First-principles data

formula  case  functional  remark  Ir-O distance in the transition state (breaking bond) [Å]  magnitude of the transition state's imaginary frequency (rigid slab) [cm-1]  net Bader charge on the adsorbate in the transition state [e]  zero-point correction to the forward barrier [eV]
reaction Ir(C2H4)2(acac)* → Ir(C2H4)2* + acac* on Ir(111) precovered with 5.6 CO per nm²  1.61 nm² cell, acac: acetylacetonate  rev-vdW-DF2  DFT didn't follow the whole path  2.21  117  0.04  -0.04